Computed values

A manganese dopant on a carbon site in 3C-SiC (space group No. 216) (q = +2, 2S = 3, relaxed to a structure like Mn_i + adjacent vacancy) was studied in PBEsol (remark: from a small supercell, whose images affect the defect strongly), where its on-site IFC of Mn (softest axis) equals 14.8 eV/Å², its intermediate principal value of the onsite force-constant tensor Φii of the manganese atom equals 24.4 eV/Å² and its largest eigenvalue of the on-site force-constant matrix of Mn equals 24.4 eV/Å².
Mn_Ga in wurtzite gallium(III) nitride (q = -1, 5 unpaired spins) was studied in HSE06, where its on-site IFC of Mn (softest axis) equals 12.2 eV/Å², its intermediate principal value of the onsite force-constant tensor Φii of the manganese atom equals 12.6 eV/Å² and its largest eigenvalue of the on-site force-constant matrix of Mn equals 12.6 eV/Å².
Within PBEsol, substitutional Mn in carbon (C) (space group Fd-3m) (net charge: +1, number of unpaired electrons: 2) (remark: from a small supercell, whose images affect the defect strongly) is found to have an isotropic on-site force constant of Mn of 34.9 eV/Å².
Mn on Al's site in wurtzite AlN (space group P63mc) (charge -1, 5 unpaired electrons) was studied in r2SCAN, where its on-site IFC of Mn (softest axis) equals 12.6 eV/Å², its intermediate principal value of the onsite force-constant tensor Φii of the manganese atom equals 13.2 eV/Å² and its largest eigenvalue of the on-site force-constant matrix of Mn equals 13.2 eV/Å².
Within HSE06, Mn_Ga in zincblende gallium(III) arsenide (space group F-43m) (q = -1, 5 unpaired spins) is found to have an isotropic on-site force constant of Mn of 8.2 eV/Å².
Within PBEsol, Mn_Si in beta-silicon nitride (q = -2, 5 unpaired spins) (remark: its small supercell probably lowers the symmetry) is found to have an on-site IFC of Mn (softest axis) of 13.6 eV/Å², an intermediate principal value of the onsite force-constant tensor Φii of the manganese atom of 15.7 eV/Å² and a largest eigenvalue of the on-site force-constant matrix of Mn of 18.9 eV/Å².
Mn_Si in diamond cubic silicon (space group Fd-3m) (charge q = 0, 2S = 3) was studied in PBEsol (remark: rough, as its electronic state depends on the k-points; rough, as an atom is too loosely held to be harmonic), where its on-site IFC of Mn (softest axis) equals 8.8 eV/Å², its intermediate principal value of the onsite force-constant tensor Φii of the manganese atom equals 8.9 eV/Å² and its largest eigenvalue of the on-site force-constant matrix of Mn equals 11.5 eV/Å².